compound, symmetry, theory, remark, ΔEf [eV/atom]
MoAl2SbO8, "Cmmm, #65", r²SCAN, not the ground state, -2.50